First-principles data

According to rev-vdW-DF2, Ti(CH3CH(CH3)OH)(CH3CH(CH3)O)3N adsorbed on N/Ti-terminated TiN(100) has a shortest bond from adsorbate Ti to surface N of 2.22 Å, a shortest bond from adsorbate Ti to surface Ti of 2.82 Å, a shortest bond from adsorbate O to surface Ti of 2.07 Å, a shortest bond from adsorbate N to surface Ti of 1.84 Å, a longest C-C bond length within the adsorbate of 1.53 Å and a longest Ti-O bond length within the adsorbate of 2.52 Å.